{"compound": "parallel bilayer of MoS2 with its upper layer shifted 1/6 of the cell's long diagonal from AbA AbA stacking", "system": "under a vertical pressure of 2 GPa, sites lettered from the bottom, anions in capitals, AbA BcB is at 1/3", "method": "r2SCAN+rVV10", "remark": "not checked against measurements", "relative enthalpy ΔH with respect to AbA BcB stacking [meV per unit cell]": 79.55, "vertical separation between the closest atomic planes of neighboring layers [Å]": 3.228, "electrostatic potential offset between vacuum plateaus (top minus bottom) [mV]": -15.0}
{"compound": "parallel bilayer of H-MoTe2 in AbA AbA stacking", "system": "out-of-plane pressure of 4 GPa, stacking labeled bottom to top, anions in uppercase", "method": "HSE06-D3(BJ) on r2SCAN+rVV10 geometries", "remark": "not checked against measurements; sensitive to the layer spacing, which this method didn't relax", "relative enthalpy ΔH with respect to AbA BcB stacking [meV per unit cell]": 395.40}
{"compound": "WSe2 bilayer in the fully eclipsed AA configuration (AbA AbA)", "system": "out-of-plane pressure of 8 GPa, stacking labeled bottom to top, anions in uppercase", "method": "r2SCAN+rVV10", "remark": "not checked against measurements", "relative enthalpy ΔH with respect to AbA BcB stacking [meV per unit cell]": 331.92, "vertical separation between the closest atomic planes of neighboring layers [Å]": 3.294}